Calculated properties

crystal; space group; method; formation energy per atom [eV/atom]
AsTe; F-43m; GGA-PBEsol; 0.47
N₃TaV₂; P-6m2; PET-OMat-S (machine-learned potential); -1.17